Al(CH3)3* → Al(CH3)2* + CH3* on Al-terminated RuAl(100) with 11.2 CO nm⁻² preadsorbed, 1.07 nm² cell
functional: harmonic transition-state theory on r2SCAN+rVV10//rev-vdW-DF2
remark: the same calculation in rev-vdW-DF2 missed its lab check on clean surfaces' barriers; the surface itself rearranges; the layer rearranges into a higher form than its reference, and a lower one may exist; the path may rise further; only an estimate, as no saddle converged
log10 of the reaction probability per collision from the gas (300 °C, if the layer doesn't block it): -39.4

step Ir(acac)3* → Ir(CH3C(O)CC(CH3)O)(acac)2* + H* on an Ir(211) slab carrying 5.5 preadsorbed H per nm², 1.82 nm² cell, acac: acetylacetonate
functional: harmonic transition-state theory on RPBE//rev-vdW-DF2
remark: any barrier to entering the layer is left out; may be too fast, as any rise to the separated fragments isn't counted
log10 of the reaction probability per collision from the gas (300 °C, if the layer doesn't block it): -25.4

conversion of adsorbed Ru(cymene)(chd) into adsorbed Ru(cyclo[C(CH(CH2)(CH3))CHCHC(CH3)CHCH])(chd) and adsorbed H on Ru(10-15) precovered with 5.9 CO per square nanometre, 1.69 nm² cell, chd: 1,3-cyclohexadiene, cymene: p-cymene
functional: harmonic transition-state theory on RPBE//rev-vdW-DF2
remark: any barrier to entering the layer is left out; may be too fast, as any rise to the separated fragments isn't counted
log10 of the reaction probability per collision from the gas (300 °C, if the layer doesn't block it): -28.4

the reaction (CH3)3CNH2* → CH3C(CH2)(CH3)NH2* + H* on Rh(111) precovered with 2.5 Me-amd per nm², 1.57 nm² cell, Me-amd: N,N'-dimethylacetamidinate
functional: harmonic transition-state theory on optB88-vdW//rev-vdW-DF2
remark: the same calculation in rev-vdW-DF2 missed its lab check on clean surfaces' barriers; any barrier to entering the layer is left out; may be too fast, as any rise to the separated fragments isn't counted
log10 of the reaction probability per collision from the gas (300 °C, if the layer doesn't block it): -1.6

reaction AlH(CH3)2* → Al(CH3)2* + H* on Al-terminated γ-TiAl(110) precovered with 7.3 I per nm², 1.37 nm² cell
functional: harmonic transition-state theory on RPBE//rev-vdW-DF2
remark: the layer has a lower arrangement that the search missed; the surface itself rearranges; counts from the reactant's rearranged layer; the search may have missed a lower arrangement of the layer; may include a further rebuilding of the surface; the barrier may be too low, as DFT didn't follow the whole path; any barrier to entering the layer is left out
log10 of the reaction probability per collision from the gas (300 °C, if the layer doesn't block it): -8.3

conversion of adsorbed Mo((CH3)3CN)2(N(CH3)2)2 into Mo(CH3C(CH2)(CH3)N)((CH3)3CN)(N(CH3)2)2* plus adsorbed H on Mo(110), CO precoverage 9.1 nm⁻², 1.75 nm² cell
functional: harmonic transition-state theory on RPBE//rev-vdW-DF2
remark: the barrier may be far too high, as the path may not begin at the reactant's lowest pose; may be too fast, as any rise to the separated fragments isn't counted
log10 of the reaction probability per collision from the gas (300 °C, if the layer doesn't block it): -35.5

surface reaction WF6(a) → WF5(a) + F(a) on the Si termination of tetragonal WSi2(112) in the presence of 14.5 preadsorbed F atoms per nm², 1.24 nm² cell
functional: harmonic transition-state theory on RPBE//rev-vdW-DF2
remark: the barrier may be too high, as the path starts above the reactants' lowest state; the surface itself rearranges; counts from the reactant's rearranged layer; the top may be too high, as its layer is in a higher form than the reactant's; may include a further rebuilding of the surface; no saddle, and the path may rise further; may be too fast, as any rise to the separated fragments isn't counted
log10 of the reaction probability per collision from the gas (300 °C, if the layer doesn't block it): -13.6

reaction Co(iPr-dad)2* → Co(CH3CH(CH3)NCHCNCH(CH3)CH3)(iPr-dad)* + H* on Si-terminated CoSi2(111) precovered with 6.1 H per nm², 1.49 nm² cell, iPr-dad: 1,4-diisopropyl-1,4-diazabutadiene
functional: harmonic transition-state theory on RPBE//rev-vdW-DF2
remark: any barrier to entering the layer is left out; may be too fast, as any rise to the separated fragments isn't counted
log10 of the reaction probability per collision from the gas (300 °C, if the layer doesn't block it): -22.3

reaction Ni(EtCp)2* → Ni(cyclo[C(CHCH3)CHCHCHCH])(EtCp)* + H* on Ni/Si-terminated NiSi(111) precovered with 3.9 CH3 per nm², 1.54 nm² cell
functional: harmonic transition-state theory on rev-vdW-DF2
remark: this method missed its lab check on clean surfaces' barriers; any barrier to entering the layer is left out; may be too fast, as any rise to the separated fragments isn't counted
log10 of the reaction probability per collision from the gas (300 °C, if the layer doesn't block it): -1.2

the reaction RhCl(CO)2* → RhCl(CO)* + CO* on Al/Rh-terminated RhAl(110) precovered with 15.8 Al per nm², 1.01 nm² cell
functional: harmonic transition-state theory on RPBE//rev-vdW-DF2
remark: the barrier may be far too high, as the path may not begin at the reactant's lowest pose; the saddle has no imaginary mode on a rigid slab; the surface itself rearranges; may be too fast, as any rise to the separated fragments isn't counted
log10 of the reaction probability per collision from the gas (300 °C): 0.0

reaction Mo((CH3)3CN)2(N(CH3)2)2* → Mo((CH3)3CN)2(N(CH3)2)* + N(CH3)2* on Si-terminated tetragonal MoSi2(112) precovered with 4.8 Cl per nm², 1.65 nm² cell
functional: harmonic transition-state theory on r2SCAN+rVV10//rev-vdW-DF2
remark: the same calculation in rev-vdW-DF2 missed its lab check on clean surfaces' barriers; the surface itself rearranges; the layer rearranges into a higher form than its reference, and a lower one may exist; any barrier to entering the layer is left out; may be too fast, as any rise to the separated fragments isn't counted
log10 of the reaction probability per collision from the gas (300 °C, if the layer doesn't block it): -4.3

the reaction SiH3CH3* → CH3* + SiH3* on Si-terminated NbSi2(10-12) precovered with 9.1 Cl per nm², 1.53 nm² cell
functional: harmonic transition-state theory on RPBE//rev-vdW-DF2
remark: the layer has a lower arrangement that the search missed; the surface itself rearranges; the layer rearranges into a lower form than its reference; the search may have missed a lower arrangement of the layer; may include a further rebuilding of the surface; only an estimate, as no saddle converged
log10 of the reaction probability per collision from the gas (300 °C, if the layer doesn't block it): -25.2

reaction Ti(CH3)2Cp2* → Ti(CH2)(CH3)Cp2* + H* on Si-terminated C54-TiSi2(111) precovered with 13.2 H per nm², 1.82 nm² cell
functional: harmonic transition-state theory on optB88-vdW//rev-vdW-DF2
remark: the same calculation in rev-vdW-DF2 missed its lab check on clean surfaces' barriers; the layer has a lower arrangement that the search missed; the barrier may be too high, as the path starts above the reactants' lowest state; the surface itself rearranges; counts from the reactant's rearranged layer; the top may be too high, as its layer is in a higher form than the reactant's; the search may have missed a lower arrangement of the layer; may include a further rebuilding of the surface; only an estimate, as no saddle converged; may be too fast, as any rise to the separated fragments isn't counted
log10 of the reaction probability per collision from the gas (300 °C, if the layer doesn't block it): -16.0

reaction Si3H8* → SiH3SiH2SiH2* + H* on Si-terminated MnP-type RhSi(011) (axes b < a < c) precovered with 4.4 PF3 per nm², 1.58 nm² cell
functional: harmonic transition-state theory on rev-vdW-DF2
remark: this method missed its lab check on clean surfaces' barriers; the saddle has no imaginary mode on a rigid slab; any barrier to entering the layer is left out
log10 of the reaction probability per collision from the gas (300 °C, if the layer doesn't block it): -3.2

the reaction Si3H8* → SiH3SiH2SiH2* + H* on Ru/Si-terminated CsCl-type RuSi(110) precovered with 12.3 O per nm², 0.97 nm² cell
functional: harmonic transition-state theory on r2SCAN+rVV10//rev-vdW-DF2
remark: the same calculation in rev-vdW-DF2 missed its lab check on clean surfaces' barriers; the layer has a lower arrangement that the search missed; the surface itself rearranges; counts from the reactant's rearranged layer; the search may have missed a lower arrangement of the layer; may include a further rebuilding of the surface; any barrier to entering the layer is left out
log10 of the reaction probability per collision from the gas (300 °C, if the layer doesn't block it): -6.2

reaction SiH3Cl* → SiH2Cl* + H* on Si-terminated PtSi(011) (axes b < a < c) precovered with 17.7 Pt per nm², 1.58 nm² cell
functional: harmonic transition-state theory on RPBE//rev-vdW-DF2
remark: the path may rise further; only an estimate, as no saddle converged; further bonds break past the saddle
log10 of the reaction probability per collision from the gas (300 °C): -5.1